Calculated properties

Task: estimate the DFT-PBEsol result for CaPdGaGe (R3m, No. 160).
Answer: bulk modulus 70 GPa

Q: What does SevenNet-l3i5 (machine-learned potential) give for PbSr3S4 (P4/mmm, No. 123)?
A: The bulk modulus is 50 GPa.

Q: What does PET-MAD-S 1.6 (machine-learned potential) give for Ta2TiIr (Fm-3m, No. 225)?
A: The bulk modulus is 195 GPa.

Q: What does DFT-HSE06 give for MgPt3Ag2 (P-3m1)?
A: The bulk modulus is 150 GPa.

Task: estimate the DFT-PBEsol result for Li2MgBrCl3 (Amm2, No. 38).
Answer: bulk modulus 26 GPa

Q: What does DFT-PBEsol give for TaTi4Al5 (P4/mmm, No. 123)?
A: The bulk modulus is 129 GPa.

Q: What does MACE-MPA-0 (machine-learned potential) give for HfAlSe (P4/nmm, No. 129)?
A: The bulk modulus is 91 GPa.

Q: What does DFT-PBEsol give for RbLiCdTe2 (I-4m2)?
A: The bulk modulus is 21 GPa.

Q: What does SevenNet-0 (machine-learned potential) give for Na2AcLaSe4 (P2/m)?
A: The bulk modulus is 31 GPa.

Task: estimate the PET-MAD-S 1.6 (machine-learned potential) result for LaAg3Si2 (Cmmm, No. 65).
Answer: bulk modulus 90 GPa

Task: estimate the DFT-PBEsol result for RuCoNiAl3 (P4mm, No. 99).
Answer: bulk modulus 192 GPa

Task: estimate the DFT-PBEsol result for Tl2MnSnSe4 (I-42m, No. 121).
Answer: bulk modulus 30 GPa

Task: estimate the HISS result for Ti2FeH2 (I4/mmm, No. 139).
Answer: bulk modulus 193 GPa

Q: What does DFT-PBEsol give for RhIrNi2Al4 (Pmm2, No. 25)?
A: The bulk modulus is 199 GPa.

Q: What does DFT-PBEsol give for YScRuAg (P4mm, No. 99)?
A: The bulk modulus is 101 GPa.

Task: estimate the DFT-PBEsol result for Ta3Ru (Pm-3n, No. 223).
Answer: bulk modulus 248 GPa